Computed values

Calculations on an In atom (bonded to 5 O; 1.96 Å from the defect) at an O vacancy (charge +2; the missing O was bonded to 2 In and 2 Zn; nearest metals In at 2.0 Å, Zn at 2.5 Å, In at 2.6 Å, Zn at 3.1 Å and Zn at 3.3 Å) in low-density amorphous InGaZnO4 (5.53 g/cm³) with DFT (r2SCAN) (remark: such values missed their lab check, which had only other elements; a learned potential made the glass; includes a lasting rearrangement of the glass) yield a quadrupole coupling C_Q of ¹¹⁵In of 106 MHz and a field-gradient asymmetry η of 0.16.
With DFT (r2SCAN), we obtain for an In atom (bonded to 5 O at 2.11 to 2.25 Å) in amorphous In-Ga-Zn oxide (In:Ga:Zn = 2:2:1) (defect-free, quenched sample 6) (remark: such values missed their lab check, which had only other elements; a learned potential made the glass) a quadrupole coupling C_Q of ¹¹⁵In of -169 MHz and a field-gradient asymmetry η of 0.88.
With LAK on r2SCAN geometries, we obtain for an In atom (bonded to 6 O; 3.36 Å from the defect) at interstitial H (charge -1; as H on metal; nearest metals In at 1.8 Å, In at 2.0 Å, In at 2.2 Å, In at 3.0 Å and In at 3.4 Å) in In2O3 in the amorphous state (remark: such values missed their lab check, which had only other elements; a learned potential made the glass; usually not the lowest form at this charge; includes a lasting rearrangement of the glass) a quadrupole coupling C_Q of ¹¹⁵In of -199 MHz.
Calculations on an In atom (bonded to 5 O; 3.50 Å from the defect) at an O vacancy holding one H (charge -1; as H on metal; the missing O was bonded to 3 In and 1 Ga; nearest metals Ga at 2.3 Å, In at 2.3 Å, In at 2.4 Å, In at 2.5 Å and Zn at 3.1 Å) in amorphous In-Ga-Zn oxide (In:Ga:Zn = 1:2:1) with LAK on r2SCAN geometries (remark: such values missed their lab check, which had only other elements; a learned potential made the glass; it may ionize in a larger cell; metals trap two of the electrons, and in HSE06 such forms are almost never as stable as charge +1; includes a lasting rearrangement of the glass; the sign means little, as η is near 1) yield a quadrupole coupling C_Q of ¹¹⁵In of 167 MHz.
With LAK on r2SCAN geometries, we obtain for an In atom (bonded to 6 O at 2.14 to 2.28 Å) in a-InGaZnO (In:Ga:Zn = 4:1:1) (defect-free, quenched sample 2) (remark: such values missed their lab check, which had only other elements; a learned potential made the glass) a quadrupole coupling C_Q of ¹¹⁵In of -156 MHz.
With HSE06 on r2SCAN geometries, we obtain for an In atom (bonded to 5 O at 2.04 to 2.40 Å) in a-InGaZnO (In:Ga:Zn = 2:1:2) (defect-free, quenched sample 4) (remark: such values missed their lab check, which had only other elements; a learned potential made the glass) a quadrupole coupling C_Q of ¹¹⁵In of 273 MHz.
Calculations on an In atom (with a share of the trapped electrons; neighbours O at 2.08, 2.20, 2.34 and 2.37 Å; nearest metal In at 2.94 Å; 1.63 Å from the defect) at an O vacancy (charge 0; the missing O was bonded to 3 In; nearest metals In at 1.6 Å, In at 2.0 Å, In at 2.2 Å, Ga at 3.0 Å and Zn at 3.2 Å) in a-InGaZnO (In:Ga:Zn = 4:2:3) with LAK on r2SCAN geometries (remark: such values missed their lab check, which had only other elements; a learned potential made the glass) yield a quadrupole coupling C_Q of ¹¹⁵In of -253 MHz and a field-gradient asymmetry η of 0.46.
Calculations on an In atom (bonded to 6 O at 2.13 to 2.32 Å) in amorphous ternary oxide containing indium and gallium in a mole ratio of 1 to 1 (defect-free, quenched sample 4) with LAK on r2SCAN geometries (remark: such values missed their lab check, which had only other elements; a learned potential made the glass) yield a quadrupole coupling C_Q of ¹¹⁵In of -201 MHz.
With HSE06 on r2SCAN geometries, we obtain for an In atom (bonded to 6 O at 2.06 to 2.60 Å) in amorphous ternary oxide containing indium and zinc in a mole ratio of 1 to 2 (defect-free, quenched sample 1) (remark: such values missed their lab check, which had only other elements; a learned potential made the glass) a quadrupole coupling C_Q of ¹¹⁵In of -320 MHz.
Calculations on an In atom (bonded to 6 O; 2.71 Å from the defect) at interstitial H (charge +1; as a hydroxyl; nearest metals Zn at 2.3 Å, In at 2.6 Å, In at 2.7 Å, In at 2.9 Å and In at 2.9 Å) in a-InGaZnO (In:Ga:Zn = 2:1:1) with HSE06 on r2SCAN geometries (remark: such values missed their lab check, which had only other elements; a learned potential made the glass) yield a quadrupole coupling C_Q of ¹¹⁵In of 134 MHz.
Calculations on an In atom (bonded to 5 O; 3.91 Å from the defect) at interstitial H (charge -1; as H on metal; nearest metals In at 1.9 Å, In at 2.0 Å, In at 2.2 Å, In at 3.2 Å and Zn at 3.3 Å) in amorphous ternary oxide containing indium and zinc in a mole ratio of 5 to 1 with DFT (r2SCAN) (remark: such values missed their lab check, which had only other elements; a learned potential made the glass; usually not the lowest form at this charge) yield a quadrupole coupling C_Q of ¹¹⁵In of 269 MHz and a field-gradient asymmetry η of 0.59.
With HSE06 on r2SCAN geometries, we obtain for an In atom (neighbours O at 2.09, 2.10, 2.19, 2.22, 2.32 and 2.62 Å; nearest metal Zn at 2.98 Å; 3.04 Å from the defect) at interstitial H (charge +1; as a hydroxyl; nearest metals In at 2.6 Å, In at 2.6 Å, In at 3.0 Å, Ga at 3.2 Å and In at 3.8 Å) in a-InGaZnO (In:Ga:Zn = 3:1:1) (remark: such values missed their lab check, which had only other elements; a learned potential made the glass) a quadrupole coupling C_Q of ¹¹⁵In of 309 MHz and a field-gradient asymmetry η of 0.57.
With LAK on r2SCAN geometries, we obtain for an In atom (bonded to 5 O; 3.33 Å from the defect) at interstitial H (charge +1; as a hydroxyl; nearest metals Zn at 2.5 Å, Zn at 2.5 Å, In at 2.8 Å, In at 2.9 Å and In at 3.1 Å) in amorphous ternary oxide containing indium and zinc in a mole ratio of 1 to 1 (remark: such values missed their lab check, which had only other elements; a learned potential made the glass) a quadrupole coupling C_Q of ¹¹⁵In of 171 MHz.
With LAK on r2SCAN geometries, we obtain for an In atom (bonded to 5 O; 3.58 Å from the defect) at an O vacancy holding one H (charge -1; as H on metal; the missing O was bonded to 1 In and 3 Zn; nearest metals Zn at 1.5 Å, Zn at 1.7 Å, Zn at 1.8 Å, Zn at 2.6 Å and Zn at 2.9 Å) in amorphous ternary oxide containing indium and zinc in a mole ratio of 1 to 3 (remark: such values missed their lab check, which had only other elements; a learned potential made the glass; metals trap two of the electrons, and in HSE06 such forms are almost never as stable as charge +1) a quadrupole coupling C_Q of ¹¹⁵In of -115 MHz.
Calculations on an In atom (bonded to 6 O; 3.76 Å from the defect) at an O vacancy holding two H (charge +2; as one H on metal and a hydroxyl; the missing O was bonded to 3 In; nearest metals In at 1.8 Å, In at 2.2 Å, In at 2.3 Å, In at 3.7 Å and In at 3.7 Å) in amorphous ternary oxide containing indium and gallium in a mole ratio of 3 to 1 with LAK on r2SCAN geometries (remark: such values missed their lab check, which had only other elements; a learned potential made the glass) yield a quadrupole coupling C_Q of ¹¹⁵In of 187 MHz.
Calculations on an In atom (bonded to 6 O; 3.06 Å from the defect) at interstitial H (charge +1; as a hydroxyl; nearest metals In at 2.6 Å, In at 2.6 Å, In at 2.7 Å, Ga at 2.8 Å and Ga at 2.9 Å) in a-InGaZnO (In:Ga:Zn = 3:1:2) with HSE06 on r2SCAN geometries (remark: such values missed their lab check, which had only other elements; a learned potential made the glass) yield a quadrupole coupling C_Q of ¹¹⁵In of -70 MHz.
With HSE06 on r2SCAN geometries, we obtain for an In atom (bonded to 5 O; to 4 O without the defect; 2.72 Å from the defect) at interstitial H (charge -1; as a hydroxyl; nearest metals Zn at 2.4 Å, Zn at 2.6 Å, In at 2.7 Å, In at 2.7 Å and Zn at 2.8 Å) in a-InGaZnO (In:Ga:Zn = 2:1:3) (remark: such values missed their lab check, which had only other elements; a learned potential made the glass; it may ionize in a larger cell; metals trap two of the electrons, and in HSE06 such forms are almost never as stable as charge +1; includes a lasting rearrangement of the glass) a quadrupole coupling C_Q of ¹¹⁵In of -286 MHz.
Calculations on an In atom (bonded to 5 O; 3.70 Å from the defect) at an O vacancy holding two H (charge +2; as one H on metal and a hydroxyl; the missing O was bonded to 3 In and 1 Ga; nearest metals Ga at 1.8 Å, In at 2.3 Å, In at 2.3 Å, In at 2.3 Å and In at 3.5 Å) in a-InGaZnO (In:Ga:Zn = 5:1:3) with HSE06 on r2SCAN geometries (remark: such values missed their lab check, which had only other elements; a learned potential made the glass) yield a quadrupole coupling C_Q of ¹¹⁵In of -314 MHz.
Calculations on an In atom (bonded to 6 O; to 5 O without the defect; 2.51 Å from the defect) at interstitial H (charge +1; as a hydroxyl; nearest metals In at 2.5 Å, In at 2.6 Å, In at 2.8 Å, In at 2.9 Å and In at 2.9 Å) in a-InGaZnO (In:Ga:Zn = 10:1:1) with DFT (r2SCAN) (remark: such values missed their lab check, which had only other elements; a learned potential made the glass; the structure isn't a minimum in HSE06; includes a lasting rearrangement of the glass) yield a quadrupole coupling C_Q of ¹¹⁵In of -165 MHz and a field-gradient asymmetry η of 0.82.
With HSE06 on r2SCAN geometries, we obtain for an In atom (bonded to 5 O at 2.07 to 2.23 Å) in amorphous In-Ga-Zn oxide (In:Ga:Zn = 1:3:2) (defect-free, quenched sample 7) (remark: such values missed their lab check, which had only other elements; a learned potential made the glass) a quadrupole coupling C_Q of ¹¹⁵In of -237 MHz.
With LAK on r2SCAN geometries, we obtain for an In atom (bonded to 4 O; 3.70 Å from the defect) at an O vacancy holding one H (charge +1; as H on metal; the missing O was bonded to 1 In, 1 Ga and 1 Zn; nearest metals Ga at 1.8 Å, In at 2.0 Å, Zn at 2.8 Å, In at 3.4 Å and Zn at 3.7 Å) in a-InGaZnO (In:Ga:Zn = 5:1:6) (remark: such values missed their lab check, which had only other elements; a learned potential made the glass; the sign means little, as η is near 1) a quadrupole coupling C_Q of ¹¹⁵In of -177 MHz.